Computed values

[DFT-r2SCAN] Mo3FePtN (P213): field gradient Vzz (Mo) = 6.52 ×10²¹ V/m², field gradient's asymmetry (Mo) = 0.27, quadrupole coupling size (Mo) = 3.47 MHz, highest NQR line (Mo) = 1.03 MHz, field gradient Vzz (Fe) = -1.06 ×10²¹ V/m², field gradient's asymmetry (Fe) = 0.00
[DFT-r2SCAN] Cu3Mn3Se8 (R-3m): resistivity times mean free path along worst axis = 23.6 ×10⁻¹⁶ Ω m², spin polarisation of current = 51 %